Calculated properties

Q: What does PBE0 with 10% exact exchange give for Na2 Nb3 Tc3 Te6 (space group P-6) (share: 10)?
A: The band gap by PBE0 with 10% exact exchange is 0.82 eV.